Zr8CO3 (#12), neutral v_Zr defect (site 1 of 3), 36 atoms per supercell, pure elements as reference by r2SCAN+SOC (remark: doubtful: it includes the strain energy of another functional's geometry) -> formation energy 3.5 eV
wolframite-type NbGaO4 by HSE06 -> lattice constant a 4.602 Å, lattice constant b 5.570 Å, lattice constant c 4.940 Å, density 5.944 g/cm³, mean distance to the nearest neighbour 1.913 Å, β of the conventional cell 90.65 °
TaOCl2Br (#12), Te_Cl defect (2-fold site), site fraction 1/12 by RS-DDH -> computed widest gap near the Fermi level 2.781 eV, computed gap between filled and empty levels 2.781 eV, net spin moment of the cell 1 μB, largest spin moment on one atom 0.640 μB
Fe2Gd (#227), Mn_Fe defect, site fraction 1/16 by r²SCAN -> density of states within about 0.4 eV of the Fermi level 0.930 states/eV per atom, spin polarisation near the Fermi level -59.09 %, net spin moment of the cell 89.55 μB, largest spin moment on one atom 6.573 μB
Zn5Mg2O7 (#12), Al_Zn defect (site 1 of 3), site fraction 1/15 by PBEsol (remark: doubtful) -> substitution energy -2.1 eV
In3Ni7 (010) (#12), 7.6 Å slab by r2SCAN-L -> work function 4.4 eV
rock-salt CeO (001), 7.4 Å slab by HSE03 -> density of states within about 0.2 eV of the Fermi level 0.913 states/eV per atom
V3PO7 (11-20) (#160), 4.0 Å slab by HSE06 -> magnetic moment 0.5 μB per atom
Al2GaC (10-10) (#194), 7.9 Å slab by PBEsol (remark: doubtful) -> work function 4.2 eV
Bi5Au3Sb (10-10) (#157), 17.6 Å slab by PBEsol -> mean distance to the nearest neighbour 2.849 Å, distance between the film's outermost nuclei 16.05 Å, shortest distance between two atoms 2.769 Å
Be2CuGaTe4 (I-42m), Sb substituting for Te, 1 in 16 by PBEsol -> substitution energy 1.1 eV
CoMgGe (100) (#129), 17.3 Å slab by PBEsol -> computed band gap 0.0 eV
SnCrO2 (#194) by rev-vdW-DF2 (remark: doubtful) -> density of states within about 0.4 eV of the Fermi level 0.180 states/eV per atom
CuKH2 (110) (#12), 16.6 Å slab by HISS -> computed band gap 2.9 eV
CoMo3 (#223) by LDA -> density of states within about 0.4 eV of the Fermi level 1.226 states/eV per atom, spin polarisation near the Fermi level -9.55 %, largest spin moment on one atom 0.654 μB
SrMg2O3 (Immm), (010) surface, 8.3 Å film by HISS+SOC -> electron affinity 1.2 eV
Ti2Ta2Ge3Si5 (C2), neutral Ti vacancy (next to 4 Ge, 6 Si and 4 Ta), 24-atom cell by MS1 -> density of states within about 0.4 eV of the Fermi level 0.300 states/eV per atom
CoAgF4 (#65), Sn_Co defect, site fraction 1/4 by r²SCAN (remark: not the ground state; doubtful) -> computed gap between filled and empty levels 0.000 eV
CaCuSn (P31m), neutral Ca vacancy, 27-atom cell, from the pure elements by PET-OMAD-S (machine-learned potential) -> formation energy 2.4 eV
YPSe4 (#2) by r2SCAN+D3(BJ)-ATM (remark: doubtful) -> hole mass (harmonic mean over directions) 1.154 m_e
SnNbS2Se2 (#12) by LDA -> density of states within about 0.2 eV of the Fermi level 0.415 states/eV per atom
SnCoRuMn (#216) by r²SCAN -> bulk modulus 168 GPa
Cu2GeTe3 (010) (#44), 18.8 Å slab by HSE06 -> density of states within about 0.2 eV of the Fermi level 0.067 states/eV per atom
SnSi6C4Ge3 (#8), neutral v_C defect (site 2 of 4), 42 atoms/cell by HSE06 -> density of states within about 0.4 eV of the Fermi level 0.133 states/eV per atom
Cr (#229) by HSE06 -> density of states within about 0.4 eV of the Fermi level 0.433 states/eV per atom
CdI2 (#164), freestanding sheet, 2 monolayers by r2SCAN+D3(BJ) -> electron affinity 3.8 eV
Bi4Au3AgSr4 (#215) by r2SCAN+rVV10 (remark: doubtful) -> density of states within about 0.4 eV of the Fermi level 0.111 states/eV per atom
Co3Zn (R-3m), (11-20) surface, 7.5 Å film by PBEsol -> work function 4.5 eV
BaAgSF (P4/nmm), Se substituting for S, 1 in 8 by DD-r2SCANH -> computed widest gap near the Fermi level 3.237 eV, computed gap between filled and empty levels 3.237 eV
AlZn2CuS4 (#121) by evGW0@r2SCAN -> computed widest gap near the Fermi level 2.893 eV, computed gap between filled and empty levels 2.893 eV
Sr2CaBN3 (P4/mmm), (110) surface, 7.8 Å film by HISS -> electron affinity 1.3 eV
Sc5Sb3S (P-31m), Cl substituting for S, 1 in 6 by PET-OMat-S (machine-learned potential) -> substitution energy 0.8 eV